[r2SCAN] VCrB2 in Amm2: imaginary part of the dielectric constant due to interband transitions at 0.5 eV = 50, imaginary part of the dielectric constant due to interband transitions at 0.75 eV = 37, imaginary part of the dielectric constant due to interband transitions at 1 eV = 33, imaginary part of the dielectric constant due to interband transitions at 1.25 eV = 31, imaginary part of the dielectric constant due to interband transitions at 1.5 eV = 30, imaginary part of the dielectric constant due to interband transitions at 2 eV = 20
[r2SCAN] La2YHfP4 in P2/m: imaginary part of the dielectric constant due to interband transitions at 0.5 eV = 2.8, imaginary part of the dielectric constant due to interband transitions at 0.75 eV = 0.89, imaginary part of the dielectric constant due to interband transitions at 1 eV = 0.45, imaginary part of the dielectric constant due to interband transitions at 1.25 eV = 1.8, imaginary part of the dielectric constant due to interband transitions at 1.5 eV = 6.3, imaginary part of the dielectric constant due to interband transitions at 2 eV = 8.4
[r2SCAN] Ni2Sn5 in C2/c: imaginary part of the dielectric constant due to interband transitions at 0.5 eV = 98, imaginary part of the dielectric constant due to interband transitions at 0.75 eV = 74, imaginary part of the dielectric constant due to interband transitions at 1 eV = 63, imaginary part of the dielectric constant due to interband transitions at 1.25 eV = 51, imaginary part of the dielectric constant due to interband transitions at 1.5 eV = 44, imaginary part of the dielectric constant due to interband transitions at 2 eV = 33
[r2SCAN] IrPt2Zn4 in Cmmm: imaginary part of the dielectric constant due to interband transitions at 3 eV = 8.3, imaginary part of the dielectric constant due to interband transitions at 5 eV = 6.8